a near-interface Ge DB (three Ge back bonds) with extra H in GeO2/Ge(001) (distance from interface 2 into the Ge: 1.4 Å) was studied in HISS (remark: one site in one model; shallow levels aren't counted; a lower structure may be missing), where its most stable charge state over the full Ge bandgap equals 0.00 e.

Within r2SCAN + transition-state theory, H interstitial in amorphous In-Mg-O (In:Mg = 5:1) (averaged across sites) (remark: a learned potential made the glass; not checked against measurements) is found to have a log10(rate/s⁻¹) at T = 100 °C, Grotthuss-type proton hop from O to O with the lowest barrier, charge +1 of 6.2 and a log10(rate/s⁻¹) at T = 250 °C, Grotthuss-type proton hop from O to O with the lowest barrier, charge +1 of 8.1.

aluminum nitride [F-43m] (stretched along [100], otherwise unconstrained) was studied in r2SCAN, where its minimum phonon frequency over q-points commensurate with a small supercell at a tensile strain of 15% (excluding acoustic modes at Γ, imaginary given as negative) equals 5.61 THz and its minimum phonon frequency over q-points commensurate with a small supercell at a tensile strain of 20% (excluding acoustic modes at Γ, imaginary given as negative) equals 5.07 THz.

Within optB88-vdW//rev-vdW-DF2, the reaction Co(cyclo[CCHCHCHCH])(CO)2* → Co(CO)2* + cyclo[CCHCHCHCH]* on Co/Si-terminated CoSi2(110) (remark: the same calculation in rev-vdW-DF2 missed its lab check) is found to have a barrier height from the adsorbed reactant to the transition state of 0.75 eV.

HCl* → Cl* + H* on Si-terminated NbSi2(10-12) with 13.7 F/nm² precoverage (cell cross-section 1.53 nm^2) was studied in rev-vdW-DF2 (remark: this method missed its lab check on clean surfaces' barriers; the surface itself rearranges; the layer rearranges into a higher form than its reference, and a lower one may exist; may include a further rebuilding of the surface), where its barrier height from the adsorbed reactant to the transition state equals 0.40 eV and its reverse activation barrier from the separately adsorbed products equals 1.29 eV.

Within PBEsol ΔSCF on r2SCAN+rVV10 geometries, a surface O atom (bonded to 3 Hf, and to Zr of the adsorbate; 1.1 Å below the adsorbate-free surface's top heavy atom) beside the adsorbed product of the step O-H* + ZrCp(NMe2)3 → O-Zr(C5H5)(NMe2)2* + HNMe2 on surface-hydroxylated m-HfO2(-111) (2.3 OH_t and 2.3 OH_br per nm²) (adsorption density 0.76 nm⁻²) (remark: its lab check passed, but had no case like this; the product may have lower forms) is found to have a BE(O 1s) relative to E_vac of the surface prior to adsorption (single-line experimental calibration) of 535.26 eV and a binding energy offset of the oxygen 1s photoemission peak from the substrate's own peak of -0.09 eV.

Within r2SCAN, Br(i) migration in copper [Fm-3m] (migrating bromine ejects and replaces a lattice copper atom, at the top of the energy profile for 3D diffusion, with 12 Cu around Br and host Cu forced off the regular sites) (remark: rough, from a coarse k-mesh) is found to have a relaxation volume ΔV_rel of 34.8 Å^3.

fluorine substituting for oxygen in amorphous gallium zinc oxide with Ga:Zn = 1:5 was studied in HSE06 (remark: a learned potential made the glass; not checked against measurements), where its standard deviation over sites of the Fermi level, counted upwards from the conduction band minimum, at which the ion takes two electrons and parts into a neutral O vacancy and a distant ion (charge +1) equals 0.20 eV.

the aqueous cleavage of the Ge-O bond of GeH2(GeH3)-OH (a cluster model of germanium) by acid hydrolysis with H3O⁺ (3 additional explicit water molecules, 1 M etchant, associative mechanism) was studied in ωB97M-V/SMD//B3LYP-D4 (remark: this method missed its lab check; no saddle was found, so a constrained structure stands in for it), where its Gibbs free energy change at 25 °C from the separated reactants to transition state 1 (Ge-O bond-forming step) equals 28.1 kJ/mol and its G_rel(TS2) at 25 °C (Ge–O bond rupture, isolated reactants = 0) equals 25.6 kJ/mol.

The hydrogen-aluminum pair (H(i)–Al(Hf)) in ordered Hf0.5Zr0.5O2 [Pc] (polar orthorhombic phase, Hf and Zr in alternate (001) planes, charge -1, spin 1/2, about C1 symmetry, nucleus: H with 1 O at 0.98 Å and 1 Zr at 2.46 Å, part of the defect, 3.0 Å from the atom with the most spin) was studied in DD-PBE0 on HSE06 geometries (remark: this charge is never the stable one), where its ¹H isotropic hyperfine coupling constant equals 3.90 MHz, its ¹H anisotropic hyperfine constant b (A∥ = a + 2b) equals 1.62 MHz and its integrated spin magnetization in the atom's Voronoi volume equals 0.003 electrons.

The molybdenum-aluminum pair (Mo(In)–Al(In)) in c-indium(III) oxide (charge +3, on the In site with 6 O at 2.18 Å and the In site with 6 O at 2.13 to 2.23 Å, atom: Al with 5 O at 1.85 to 1.97 Å, part of the defect) was studied in HSE06 ΔSCF on r2SCAN geometries (remark: such values missed their lab check, which had only other elements), where its Al 2p binding energy minus that of aluminum substituting for indium in charge state 0 equals 1.00 eV.

HF attack on an In(OH)2(H2O)-AsH2 cluster representing InAs with In–As bond rupture in aqueous medium (explicit solvation by 4 extra H2O, etchant conc. 1 M, alternate mechanism to the lowest found, via initial addition of the new ligand to the metal) was studied in LC-ωPBE-D3(BJ)/SMD//B3LYP-D4 (remark: this method missed its lab check; the metal has fewer neighbors than in many solids, so may react far more easily than its film; the metal may hold too few waters; ωB97M-V's barriers on metals are below measured ones), where its ΔG‡ at 25 °C (maximum rise in G from the reactants or any prior minimum) equals 85.4 kJ/mol.

Within DD-RSH-CAM, arsenic-site chlorine in luzonite Ga0.75Al0.25As (ordered phase of the alloy) is found to have a charge-state transition level (+2/0) referenced to the VBM of 1.17 eV and a charge-state transition level (+2/0) under the CBM of 0.73 eV.

Within HSE06 on r2SCAN geometries, an O atom (bonded to 2 In, 1 Ga and 1 Zn at 1.84 to 2.20 Å) in amorphous InGaZnO_x (In/Ga/Zn molar ratio 2/1/3) (defect-free quenched configuration #3) (remark: such values missed their lab check; a learned potential made the glass) is found to have a ¹⁷O QCC (C_Q) of -1.80 MHz.

Within r2SCAN+rVV10, a short-circuited metal-insulator-metal stack (metal: Mo(110), insulator: wurtzite Al0.67Sc0.33N(0001)) (8 cation planes thick, ordered alloy with zigzag chains of the rarer cation, at -2% biaxial strain, bcc Mo strained to fit the film, abrupt single-domain model) (remark: the same calculation in HSE06 missed its lab check; the electrode is strained by up to 6.3%) is found to have a Φn (P pointing away from the interface) of 1.11 eV, a Schottky barrier for electrons ΦBn (P toward the contact) of 1.76 eV, a hole SBH at the interface on the tail side of the polarization vector of 2.49 eV and a Schottky barrier for holes ΦBp (P toward the contact) of 1.84 eV.

Within HSE06 on r2SCAN geometries, an H atom (of a hydroxyl; nearest O at 1.000 and 1.56 Å; its O has Zn at 2.01 Å (which has 4 O), In at 2.08 Å (5 O), Zn at 2.30 Å (5 O)) at interstitial H (charge -1; as a hydroxyl; nearest metals Zn at 2.5 Å, Zn at 2.6 Å, In at 2.7 Å, In at 2.7 Å and In at 2.8 Å) in In-Zn-O in the amorphous phase (In:Zn at. ratio 5:1) (remark: such values missed their lab check, which had only other elements; a learned potential made the glass; it may ionize in a larger cell; metals trap two of the electrons, and in HSE06 such forms are almost never as stable as charge +1) is found to have a nuclear quadrupole coupling constant C_Q of ²H of 0.184 MHz and an EFG asymmetry parameter η of 0.05.